Calculated properties

formula	space group	theory	remark	result
Al8SiO14	Pmc21, no. 26	r2SCAN	signs depend on the cell's orientation	ions' part of the Pockels coefficient (r33) 0.13 pm/V
AlCuSeS	Cc, no. 9	r2SCAN	signs depend on the cell's orientation	ions' part of the Pockels coefficient (r53) 0.06 pm/V; ions' part of the Pockels coefficient (r51) 0.65 pm/V; ions' part of the Pockels coefficient (r42) -0.63 pm/V; ions' part of the Pockels coefficient (r62) 0.01 pm/V; ions' part of the Pockels coefficient (r13) 0.51 pm/V; ions' part of the Pockels coefficient (r23) -0.48 pm/V
Be3ZnSe4	P-43m, no. 215	r2SCAN	signs depend on the cell's orientation	ions' part of the Pockels coefficient (r41) 0.47 pm/V
Be4Si2O7(OH)2	Cmc21	r2SCAN	signs depend on the cell's orientation	ions' part of the Pockels coefficient (r42) -0.03 pm/V
GaAlN2	I-42d	r2SCAN	signs depend on the cell's orientation	ions' part of the Pockels coefficient (r63) 0.70 pm/V; ions' part of the Pockels coefficient (r41) 0.68 pm/V
Al2AsP	P-4m2	r2SCAN	signs depend on the cell's orientation	ions' part of the Pockels coefficient (r13) 0.51 pm/V; ions' part of the Pockels coefficient (r51) 0.51 pm/V
Cu2SiS3	Cmc21, no. 36	r2SCAN	signs depend on the cell's orientation	ions' part of the Pockels coefficient (r13) 0.10 pm/V; ions' part of the Pockels coefficient (r23) 0.02 pm/V
14H-silicon carbide	P3m1, no. 156	r2SCAN	signs depend on the cell's orientation	ions' part of the Pockels coefficient (r13) -0.25 pm/V; ions' part of the Pockels coefficient (r51) -0.24 pm/V
zinc-blende beryllium selenide	-	r2SCAN	signs depend on the cell's orientation	ions' part of the Pockels coefficient (r41) 0.80 pm/V
AlInS3	Cmc21, no. 36	r2SCAN and r2SCAN+rVV10	signs depend on the cell's orientation	ions' part of the Pockels coefficient (r33) -0.27 pm/V
ordered Ge0.25Si0.75	P-4m2, no. 115	r2SCAN	signs depend on the cell's orientation	ions' part of the Pockels coefficient (r13) 0.02 pm/V; ions' part of the Pockels coefficient (r51) 0.03 pm/V
zinc-blende GeSi	F-43m	r2SCAN	signs depend on the cell's orientation	ions' part of the Pockels coefficient (r41) -0.06 pm/V